Computed values

Al$_2$SeS [Cm, monoclinic] | PET-OMat-S+D3(BJ) (machine-learned potential) | formation energy per atom: -0.78 eV atom⁻¹
PbZrO3 [P4mm], +1% biaxial strain in the (001) plane | DFT-PBEsol | hole effective mass m$_h$* harmonically averaged over directions: 0.584 m₀ | strain energy: 1.802 meV per atom | mean in-plane stress σ$_∥$ (positive = tensile): 2.227 GPa
zincblende HfC, under uniaxial strain of +3% in the [001] direction | GLLB-SC | theoretical energy band gap: 1.01 eV
AlInSb$_2$ [P$\bar{4}$m2, tetragonal], under uniaxial strain of +0.75% in the [001] direction | DFT (LDA) | lowest zone-centre optic mode frequency (negative when imaginary): 48.09 1/cm
Ni$_5$AuZn$_6$ [Pmmm, orthorhombic], +3% biaxial (100) strain at constant perpendicular cell length | SevenNet-0 (machine-learned potential) (remark: doubtful: it relaxed to a cell whose proportions differ from the given one's by over 8%) | strain energy: 17.77 meV per atom | mean in-plane stress σ$_∥$ (positive = tensile): 6.872 GPa
Sr$_2$HfFeO$_6$ [Fm$\bar{3}$m, cubic], (001) biaxial strain, ε = +1.6% | AM05 | net magnetization: 0.20 Bohr magnetons per atom
NaCd$_3$ [Pm$\bar{3}$m, cubic] | AM05 | Poisson's ratio (Hill): 0.334 | v$_L$ (polycrystal): 2.955 km/s | polycrystalline transverse sound velocity: 1.476 km/s | Debye temperature derived from elastic moduli: 176.2 K
CdZn$_3$S$_2$Se$_2$ [Cmm2, orthorhombic], +2.4% biaxial (100) strain at constant perpendicular cell length | LAK | theoretical minimum direct band gap: 1.817 eV
InS, two-dimensional structure | PET-OMAD-S (machine-learned potential) | average two-dimensional elastic modulus E$_{2D}$: 24.50 N/m
cubic BAs [F$\bar{4}$3m, cubic] | PET-OMAD-S (machine-learned potential) | empirical-model Hv: 16.26 GPa | v$_L$ (polycrystal): 7.289 km/s | polycrystalline transverse sound velocity: 4.543 km/s | Debye temperature derived from elastic moduli: 623.8 K [measured: microindentation hardness 19 GPa (sphalerite, approximate value), Debye temperature 800 K (zincblende)]
LiCo6B4 [P-6m2] | DFT-PBE | mass per unit volume: 7.061 g/cc | average nearest-neighbour interatomic distance: 2.094 Å | cell length a: 6.522 Å | unit-cell edge length c: 2.577 Å | mean first-shell distance at the B site: 2.108 Å
CoP$_4$ [Immm, orthorhombic], at 6 GPa | DFT-PBE | density of states within about 0.2 eV of the Fermi energy: 0.507 states/eV per atom
Mo2SSe3, sheet, -1% uniaxial strain in its plane, at right angles to a shortest lattice vector | HSEsol (remark: doubtful) | valence band maximum below the vacuum level: 5.75 eV
Cd$_4$CF$_4$ [I4/mmm, tetragonal] | SevenNet-l3i5 (machine-learned potential) (remark: without LO-TO splitting) | highest-frequency Γ mode without LO–TO splitting: 427 1/cm
Ge2VSbSe5 [P3m1] | rev-vdW-DF2 | mass per unit volume: 5.722 g/cc | average nearest-neighbour interatomic distance: 2.696 Å | cell length a: 3.907 Å | unit-cell edge length c: 15.65 Å | mean first-shell distance at the Se site: 2.747 Å
LaScO$_3$ [P3m1, trigonal] | DFT-PBE (remark: doubtful: the cell is unstable against strain in DFT) | elastic stiffness constant C$_{11}$: 181.8 GPa | elastic stiffness constant C$_{12}$: 135.1 GPa | elastic stiffness constant C$_{13}$: 63.68 GPa | elastic stiffness constant C$_{33}$: 110.5 GPa | elastic stiffness constant C$_{44}$: 54.19 GPa
Mo$_3$WS$_8$ [Pmm2, orthorhombic] | GFN1-xTB (tight binding) (remark: doubtful: it relaxed to a cell whose proportions differ from the given one's by over 8%) | volume: 17.6 Å³/atom
Zr$_3$Mo$_3$GaSn [R3, rhombohedral] | vdW-DF-cx | theoretical energy band gap: 0.00 eV
SnGeS2 [R-3m] | DFT-PBEsol (remark: doubtful: it includes the strain energy of another functional's geometry) | formation energy per atom: -0.34 eV atom⁻¹
BaY$_2$MnO$_5$ [Immm, orthorhombic], under uniaxial strain of +1.6% in the [100] direction | DFT-PBEsol | volume: 13.8 Å³/atom
HfSi5C4Ge2 [P3m1] | SevenNet-0 (machine-learned potential) (remark: without LO-TO splitting) | highest-frequency Γ mode without LO–TO splitting: 805 1/cm
NaBiS$_2$ [Cmmm, orthorhombic] | PET-OMAD-S (machine-learned potential) | formation energy per atom: -0.77 eV atom⁻¹
WMoO$_6$ [Amm2, orthorhombic], +2% biaxial (001) strain at constant perpendicular cell length | DFT-r2SCAN | lowest zone-centre optic mode frequency (negative when imaginary): -146.7 1/cm
Ti$_2$CN [R$\bar{3}$m, rhombohedral], under uniaxial strain of -1.2% in the [1$\bar{1}$00] direction | GFN1-xTB (tight binding) | strain energy: 1.283 meV per atom | applied uniaxial stress (σ > 0 for tension): -3.909 GPa
TiSiO4 [P-3m1] | MACE-MPA-0 (machine-learned potential) | elastic stiffness constant C$_{44}$: 18.06 GPa | Poisson's ratio (Hill): 0.386 | v$_L$ (polycrystal): 8.817 km/s | polycrystalline transverse sound velocity: 3.799 km/s | Debye temperature derived from elastic moduli: 466.4 K
NbW$_3$S$_8$ [Pmm2, orthorhombic], at the lattice parameters of NbW$_3$Se$_8$ | rev-vdW-DF2 (remark: doubtful) | density of states within about 0.4 eV of the Fermi energy: 0.224 states/eV per atom
GeSi$_2$O$_6$ [C2, monoclinic], (100) biaxial strain, ε = -2.25% | DFT-PBE | strain energy: 4.095 meV per atom | mean in-plane stress σ$_∥$ (positive = tensile): -1.970 GPa
Sc$_4$AlN$_5$ [C2/m, monoclinic], (010) biaxial strain, ε = +1.5% | DFT-PBE (remark: doubtful: the gap is so narrow that the bands may be inverted) | electron effective mass: 0.27 m₀
Fe$_2$Pt$_3$PdNi$_2$ [Pmm2, orthorhombic], under uniaxial strain of -1.6% in the [001] direction | MACE-MPA-0 (machine-learned potential) | strain energy: 1.811 meV per atom | applied uniaxial stress (σ > 0 for tension): -2.569 GPa
La$_2$ScFeO$_6$ [P$\bar{6}$m2, hexagonal] | SevenNet-0 (machine-learned potential) (remark: not the ground state; without LO-TO splitting) | highest-frequency Γ mode without LO–TO splitting: 675 1/cm
Ge4SSe3 [P4/mmm] | SevenNet-l3i5 (machine-learned potential) | formation energy per atom: -0.20 eV atom⁻¹
HfWO$_4$ [P4/mmm, tetragonal] | PET-MAD-S 1.6 (machine-learned potential) (remark: without LO-TO splitting) | highest-frequency Γ mode without LO–TO splitting: 680 1/cm